| crystal | space group | case | functional | remark | result | measured |
|---|---|---|---|---|---|---|
| (210) MnTe₂ surface | Pnnm | - | r2SCAN | perhaps lowered by a distortion | surface energy 0.41 J/m2 | - |
| ReMn2AlC | P4/mmm | (111) surface | r2SCAN | - | surface energy 2.17 J/m2 | - |
| ZnVO₂ | R3̄m | - | r2SCAN | - | bulk modulus 190 GPa | - |
| Ru₂IrO₅ | P4/m | - | r2SCAN | - | volume 13.5 Å³/atom | - |
| ferrite (Fe) | - | (310) slab | r2SCAN | - | work function 4.00 eV | Fe (Im-3m): work function = 4.7 eV (approximate) |
| (112̄) LiAl(SeO₄)₂ surface | C2/m | - | r2SCAN | - | surface energy 0.47 J/m2 | - |
| Cu2NiWS5 | Cmcm | - | r2SCAN+rVV10 | - | density 5.80 g/cm³; energy above competing phases 262 meV/atom; cohesive energy 4.40 eV/atom; states at Fermi level 0.48 per eV per atom | - |
| Nb₃WC₄ | Pmmn | - | PBEsol | - | net magnetic moment 0.00 μB/atom | - |